PBEsol predicts that orthorhombic Hf2Mg3Pd6Ti in Cmmm, No. 65 has an enthalpy of formation of -0.66 eV/atom.

PBEsol gives rhombohedral Au3In3Sn (0001) in R-3, No. 148 (11.3 Å thick) a density of states within about 0.2 eV of the Fermi energy of 0.501 states/eV per atom.

HSE06 gives an arsenic-on-silicon substitution (site 2 of 2) in orthorhombic CaPd3Si2 in Imm2, No. 44 (on 1 of 12 sublattice sites) a substitution energy E_sub of 0.46 eV.

HSE12s gives WRu2Zn in Fm-3m a density of states within about 0.4 eV of the Fermi energy of 0.070 states/eV per atom.

r2SCAN gives a neutral missing silicon atom (next to 4 Si) in a sheet of Si2Te (24-atom simulation cell, Si-rich chemical potentials) an E_f of 2.60 eV.

LDA predicts that a neutral magnesium antisite on the tin site in monoclinic GaMgN3Sn in Cc, No. 9 (periodic cell with 36 atoms) (remark: doubtful: the moment doesn't fit the electron count, so bands are partly filled on this k-mesh) has a computed widest gap in the density of states around EF of 1.274 eV and a computed HOMO-LUMO gap of 0.000 eV.

LDA gives neutral interstitial hydrogen in rhombohedral C2HfTa in R-3m, No. 166 (28-atom supercell, referenced to the pure elements) (remark: doubtful: it includes the strain energy of another functional's geometry) an E_f of 1.20 eV.

LDA gives orthorhombic Ag2AsS4Tl (100) in I222, No. 23 (10.0 Å thick) (remark: doubtful: this method may have relaxed the cell to another structure than the given one) a VBM depth below vacuum of 5.49 eV.